{"formula": "triclinic ZnAs2F12", "sg": "P-1", "xc": "r²SCAN+D3(BJ)", "cell volume per atom [Å^3/atom]": 12.0}